DFT results

GaAlSb2 [R3m] was studied in PET-OMAD-S+D3(BJ) (machine-learned potential), where its volume equals 27.9 Å³ per atom.
HfZr2TiO8 [#35] was studied in PET-OMAD-S+D3(BJ) (machine-learned potential), where its volume equals 11.8 Å³ per atom.
Within MACE-MPA-0+D3(BJ) (machine-learned potential), TiSi2O6 [#5] is found to have a volume of 14.4 Å³ per atom.
Within r2SCAN+D3(BJ), Cu2SeBr2 [#47] (external pressure of 4 GPa) is found to have a volume of 22.6 Å³ per atom.
Within DFT (r2SCAN), HfWC2 [#166] is found to have a volume of 11.2 Å³ per atom.
Within DFT-PBE, CoAuCu2Sn4 [P3m1] (at 4.5 GPa) is found to have a volume of 18.8 Å³ per atom.
Within DFT-PBE, CuPt-ordered InGaAs2 [R3m] is found to have a volume of 26.7 Å³ per atom.
Within DFT-PBE, Zr2NiSiP [#12] is found to have a volume of 15.7 Å³ per atom.
Within GFN1-xTB (tight binding), ordered Ge0.2Si0.8 [#160] (-1.5% strain applied along the [11-20] axis) is found to have a volume of 22.2 Å³ per atom.
Within DFT-PBEsol, MgPbZr2S6 [#25] (biaxially strained by -1% in the (100) plane) (remark: doubtful: the cells may differ in a second way, such as a distortion that only some of them made, so their differences needn't come from the stated change) is found to have a volume of 26.8 Å³ per atom.
LaLuAl2O6 [I-42m] (-1.2% biaxial strain in the (100) plane) was studied in PET-OMat-S (machine-learned potential), where its volume equals 10.4 Å³ per atom.
Within DFT-PBEsol, Ga3Al2BN6 [#8] is found to have a volume of 10.1 Å³ per atom.
Within PET-MAD-S 1.6 (machine-learned potential), ordered In0.75Ga0.25N [#186] is found to have a volume of 14.4 Å³ per atom.
Within DFT-PBEsol, Sr2SiMnO6 [P-3m1] (remark: not the ground state) is found to have a volume of 11.8 Å³ per atom.
HgZn2Se3 [Immm] (at 5 GPa) was studied in DFT-PBEsol, where its volume equals 18.8 Å³ per atom.
TaW2MoS8 [#156] (-1.5% strain applied along the [1-100] axis) was studied in GFN1-xTB (tight binding) (remark: doubtful: it relaxed to a cell whose proportions differ from the given one's by over 8%), where its volume equals 17.0 Å³ per atom.